First-principles data

CoCu (space group R-3m, #166) by MEAM (force field) => bulk modulus B0 197 GPa
NSiTi2 (space group R-3m, #166), biaxially strained by +2.25% in the (11-20) plane, cell otherwise fixed by r2SCAN => mean nearest-neighbour distance 2.263 Å, shortest bond length from Si to its first coordination sphere 2.764 Å, longest Si–neighbour distance in the first coordination sphere 3.035 Å
AlGaSb2 (space group R3m, #160), [11-20] axis strained uniaxially by -4.5% by PBE0@PBE => computed Eg 1.4 eV
GeN8Si4Sn (space group Pm, #6), under uniaxial strain of +2.4% in the [100] direction, other dimensions fixed by HSE06@PBE => computed Eg^dir 3.874 eV